DFT results

Task: estimate the r2SCAN+rVV10 result for the reaction TiCl4 → TiCl3* + Cl* (dissociative adsorption) on adsorbate-free anatase TiO2(101) (slab area 1.16 nm² per cell) (remark: charges from the smooth valence density).
Answer: combined Bader charge of the gas-phase-derived atoms at the saddle point -0.08 e and q_Bader of the atoms that came from the gas, with the products adsorbed -0.03 e

Q: What does r2SCAN-D4//ωB97X-D3(BJ) give for the bimolecular metathesis of gaseous SiH(CH3)2(N(CH3)2) and AlH3 to gaseous SiH2(CH3)(N(CH3)2) and AlH2(CH3) (remark: not checked against measurements)?
A: The 298 K activation enthalpy for the singlet channel measured from the separated-reactant asymptote is 36.7 kJ/mol.

Task: estimate the HSE06 hybrid DFT result for V_O + N near the interface of o-Hf0.5Zr0.5O2(100) on amorphous Al2O3 (0.0 Å into the a-Al2O3 from interface 1) (remark: one site in one model; includes a wider rearrangement of the stack; its depth differs with its charge; this method missed its lab check).
Answer: ε(+5/+4) above the valence band of orthorhombic-phase Hf0.5Zr0.5O2 1.13 eV

Q: What does BEEF-vdW on rev-vdW-DF2 geometries give for an ordered monolayer of the alcohol C18H38O (R-OH → RO* + H*, R = octadecyl, H* on a surface anion) on bare AlN(10-10) (3.24 molecules per nm², 1 per cell) (remark: this kind of calculation missed its lab check; such changes were mostly too negative)?
A: The vacuum level shift ΔE_vac on coating, excluding band bending is 0.05 eV.

Q: What does PBEsol on HSE06 geometries give for zirconium-site palladium in monoclinic zirconia (charge -1, spin 1/2, about C1 symmetry, nucleus: Zr with 7 O at 2.00 to 2.32 Å, 3.94 Å from the atom with the most spin) (remark: hardly checked against measurements for such a metal; the isotropic part lacks core polarization)?
A: The ⁹¹Zr anisotropic hyperfine coupling constant b (A∥ = a + 2b) is -1.62 MHz.

Task: estimate the rev-vdW-DF2 result for the transition state for diffusion of O into the Si-terminated C49-TiSi2(021) surface (axes a < c < b, the most weakly bound atom of an adsorbed layer of 9.8 O atoms/nm² (8 per cell), with the others left on the surface, between its most stable site on the surface and that up to 2.37 Å deep) (remark: the real surface would probably be partly covered by its own adatoms; the layer reconstructs the surface, and other reconstructions may be lower; the highest saddle may be that of a move along the surface).
Answer: lower frequency of the two O modes orthogonal to the reaction coordinate in a rigid host 424 cm⁻¹ and vibrational wavenumber of O in the frozen host (upper of two modes normal to the path) 609 cm⁻¹

Task: estimate the RPBE on rescaled PBEsol geometries result for the step along [-12-10] (that of faces tilted towards (0001)) on the (10-11) surface of Co in P63/mmc (unreconstructed, terrace ending in a close pair of planes, one layer high, from the vicinal (30-34) surface with terraces 14.5 Å wide, second lowest-energy edge termination in PBEsol, whose least coordinated atom is Co with 7 neighbours) (remark: the same calculation in r2SCAN+rVV10 missed its lab check; depends on the convention for the terraces' area, here their perpendicular projection).
Answer: energy to form one repeat length of step edge 213 meV and step line energy 84.7 meV/Å

Task: estimate the HSE06-D3(BJ)//r2SCAN+rVV10 result for the reaction O-H* + Si(NMe2)4 → O-Si(NMe2)3* + HNMe2 (first ligand exchange) on α-cristobalite SiO2(101) with 4.9 single silanols per nm² (1.63 nm² cell).
Answer: slab LUMO energy relative to vacuum after the reaction step (any gaseous product removed) -0.78 eV

Q: What does r2SCAN meta-GGA give for an O atom (bonded to 1 Ga and 3 Zn; 2.88 Å from the defect) at an O vacancy with one H 2.6 Å away (charge -1; as H on metal; the missing O was bonded to 1 Ga and 3 Zn; the metals nearest to the vacant site are Ga at 1.5 Å, Zn at 1.7 Å, Zn at 1.8 Å, Zn at 3.0 Å and Ga at 3.3 Å) in amorphous In-Ga-Zn oxide (In:Ga:Zn = 1:3:2) (remark: such values missed their lab check; a learned potential made the glass; metals trap two of the electrons, and in HSE06 such forms are almost never as stable as charge +1)?
A: The electric quadrupole coupling constant C_Q of the O-17 nucleus is 4.00 MHz and the η_Q is 0.77.

Task: estimate the r2SCAN ΔSCF on r2SCAN+rVV10 geometries result for an O atom (bonded to N, and to 2 Hf of the surface) of intact adsorbed N2O on bare, unpassivated (001) surface of the monoclinic polymorph of HfO2 (adsorption density 0.95 nm⁻²) (remark: its lab check passed, but had no case like this; the surface is metastable, as it has a lower form).
Answer: BE(O 1s) relative to E_vac of the surface prior to adsorption (single-line experimental calibration) 538.08 eV, ΔE_B(O 1s) relative to the substrate line 2.04 eV, O 1s XPS shift due to initial-state effects, measured from the substrate's own peak 1.61 eV and ΔBE_final(O 1s) vs. substrate peak 0.43 eV

Q: What does r2SCAN meta-GGA give for Si substituting for C near the SiO2/4H-SiC interfaces on the (0001) and (000-1) faces, model 3 (3.8 Å from the SiO2/4H-SiC(0001) interface (Si face, interface 1), on the SiC side, site bonded to 4 Si) (remark: one site in one model; the same calculation in HSE06 missed its lab check)?
A: The Fermi level above the 4H-SiC VBM at which charge states +1 and 0 have equal formation energy is 0.04 eV.

Task: estimate the HSE06 ΔSCF result for an O atom (bonded to 2 Si at 1.55 to 1.70 Å with an angle of 173°; 3.2 Å from the defect's centre; 5.7 Å into the amorphous SiO2 from the interface) at interstitial H (charge -1; 5.1 Å into the amorphous SiO2 from the interface) in a stack of compressively strained SiO2/Si(001) (1.5% biaxial) (remark: atoms' shifts narrowly missed their lab check; one small model of the interface).
Answer: E_B − ⟨E_B⟩ for O 1s (average taken inside the amorphous SiO2 without the defect) -2.47 eV

Task: estimate the r2SCAN ΔSCF on r2SCAN+rVV10 geometries result for an O atom (in C4H10AlO4; bonded to 2 O) of the adsorbed product of the step O-AlMe(OiPr)* + O3 → O-AlMe(OCMe2-OOOH)* (earlier: AlMe2(OiPr) monomer binds at O-H and loses Me as CH4) on hydroxylated α-Al2O3(0001) (15.3 bridging OH/nm²) (adsorption density 0.73 nm⁻²) (remark: its lab check passed, but had no case like this; the product may have lower forms; less sure, as electrons probably drifted into a level that the hole pulls down).
Answer: BE(O 1s) relative to E_vac of the surface prior to adsorption (single-line experimental calibration) 538.92 eV, ΔE_B(O 1s) relative to the substrate line 4.68 eV and ΔBE_final(O 1s) vs. substrate peak 0.35 eV

Task: estimate the ωB97M-V/SMD//B3LYP-D4 result for the reaction in which HCl cleaves the Ti–N bond of TiF3-NHTi(OH)3, a model fragment of an oxidised titanium nitride surface, in an aqueous medium (extra explicit H2O: 3, etchant: 1 mol/L, preassociated, pathway: metal binds incoming ligand first) (remark: this method missed its lab check; the metal has fewer neighbors than in many solids, so may react far more easily than its film; the metal may hold too few waters; ωB97M-V's barriers on metals are below measured ones; forms with a further bridge, which can be much lower, were left out).
Answer: electronic part (gas phase) of the Gibbs activation barrier at 25 °C 44.9 kJ/mol, ΔΔG‡_solv (continuum model, 25 °C) -0.1 kJ/mol, zero-point vibrational energy (ZPVE) contribution to the Gibbs energy of activation at 25 °C -5.8 kJ/mol, thermal enthalpy contribution to the Gibbs free energy of activation at 25 °C 1.3 kJ/mol and ΔG‡ − ΔH‡ at 25 °C (entropic term, −TΔS‡) -2.3 kJ/mol

Task: estimate the LDA on r2SCAN+rVV10 geometries result for a free-standing (100) film of 6 cation layers cut from rutile (P42/mnm) SnO2 (2×1 cell, with 3 HF taken up on each face per 30 Å² cell) (remark: not checked against measurements).
Answer: specific surface energy (mean of both faces, relative to the crystal and free HF at 0 K) -1.09 J m⁻², excess energy over bulk rutile (space group P42/mnm) and isolated HF at 0 K -343.6 meV per cation and ΔE_ads per HF vs. the bare slab (exothermic if negative) -1.659 eV

Q: What does rev-vdW-DF2 give for the HCO adsorbate on Mo(110) precovered with ethylcyclopentadienyl at an areal density of 2.3 nm⁻² (cell cross-section 1.75 nm^2)?
A: The nearest surface Mo distance from adsorbate C is 2.15 Å, the nearest surface Mo distance from adsorbate O is 2.10 Å, the intramolecular C–H bond length of the adsorbed species is 1.11 Å and the intramolecular C–O bond length of the adsorbed species is 1.42 Å.